{"formula": "TeOF₂", "sg": "P2₁", "xc": "r²SCAN+rVV10", "C11 [GPa]": 47.0, "C12 [GPa]": 22.1, "C13 [GPa]": 19.9, "C22 [GPa]": 38.2, "C23 [GPa]": 21.5, "C33 [GPa]": 54.8}